* Hg3Te2S (space group Imm2, #44): r2SCAN+rVV10 crystallographic density D_x 7.83 g/cm³, formation energy with respect to competing phases 29 meV/atom, cohesive energy 1.88 eV per atom, DOS(E_F) 0.01 per eV per atom
* AgMn4Ti5 (space group P4/mmm, #123), no spin: r2SCAN B_0 164 GPa
* CoMnP (space group Pnma, #62): r2SCAN specific surface energy of the easiest face in its most favourable termination 1.47 J/m2, WF of the most easily formed facet in its most stable termination 4.95 eV
* GeS (space group Cmcm, #63): optB86b-vdW crystallographic density D_x 3.59 g/cm³, formation energy with respect to competing phases 93 meV/atom; vs measured: GeS (amorphous): density 3.31 g/cm³ (freshly precipitated powder)
* PtTbAs (space group P6_3/mmc, #194): r2SCAN heat of formation -1.41 eV per atom
* CuLiTe (space group P4/nmm, #129): r2SCAN+rVV10 volume per atom 18.8 A^3/atom
* Zr5Sc2O13 (space group R3, #146): HSE06 calculated band-gap energy 5.50 eV
* PbMgO3 (space group R-3), (11-20) surface, against: InP: HSE06, as a correction to r2SCAN HSE06 ionization potential 8.42 eV, HSE06 electron affinity 6.02 eV
* IrNiCl6 (space group C2, #5): r2SCAN+rVV10 calculated band-gap energy 0.00 eV
* VAsO4 (space group Pbcn, #60), (0 1 0) surface: band alignment in G0W0 (on r2SCAN's bands) (remark: a learned potential puts a cut that couldn't be used 0.06 J/m² lower; the crystal distorts in a learned potential) IP (G0W0) 9.57 eV, electron affinity χ of the lowest-energy surface from G_0W_0 5.12 eV
* Ga3Ir2La (space group P6/mmm, #191): r2SCAN heat of formation -0.63 eV per atom
* SnHgAg2SeS3 (space group P1, #1): r2SCAN+rVV10 G 12 GPa, Young modulus 32 GPa